Simulation summary

TiCo6Si6 (space group P6/mmm); MACE-MPA-0 (machine-learned potential); elastic stiffness c44 89.84 GPa; isotropic Poisson ratio (VRH) 0.276; v$_{L}$ (polycrystal) 7.373 km/s; S-wave velocity of the polycrystalline material 4.101 km/s; θ$_{D}$ from the mean sound velocity 596.0 K
Ba2IrMnO6 (space group Fm-3m); r²SCAN-L (remark: doubtful: the cells may be in different spin or electronic states, so their differences needn't come from the stated change); density of states within about 0.4 eV of the Fermi energy 0.743 states/eV per atom; electron spin polarization in an energy window around E$_{F}$ 27.35 %
HgS (space group P42/mnm), Au substituting for Hg, 1 in 16; SOGGA11; computed widest DOS gap near the Fermi level E$_{F}$ 0.205 eV; computed energy gap between occupied and unoccupied states 0.000 eV; vs measured: undoped HgS (trigonal): band gap = 2.0 eV (approximate value)
(1 0 0) Ni$_{3}$Sn$_{2}$Sb surface (space group Cmcm), 5.9 Å film; r2SCAN; E$_{surf}$ 1.29 J/m^2